First-principles data

With r2SCAN, we obtain for Mo13Mn3 (space group Amm2, no. 38) an electronic density of states at the Fermi level N(E_F) of 0.68 per eV per atom.
Calculations on Mn2CrGe (space group F-43m, no. 216) with r2SCAN yield a Ge 4p PDOS per atom integrated over occupied states of 3.6 and a centroid of the occupied Ge 4p PDOS (E_F = 0) of -4.01 eV.
Calculations on Y2Mg3Cu9 (space group C222, no. 21) with r2SCAN yield a plasma frequency of 4.63 eV, a √⟨v_F²⟩ of 5.29 ×10⁵ m/s, a product of resistivity and mean free path of 13.4 ×10⁻¹⁶ Ω m², an ω_p,min of 4.30 eV, a maximum Drude plasma frequency of 4.81 eV and a resistivity scaling figure of merit ρλ for the best axis of 12.6 ×10⁻¹⁶ Ω m².
Calculations on La2Ni3Cu (space group Fmmm) with r2SCAN yield a PDOS(E_F) of lanthanum 5d orbitals per eV per atom of La of 0.58, a PDOS(E_F) of lanthanum 4f orbitals per eV per atom of La of 0.042, a PDOS(E_F) of nickel 3d orbitals per eV per atom of Ni of 0.37 and a PDOS(E_F) of copper 3d orbitals per eV per atom of Cu of 0.092.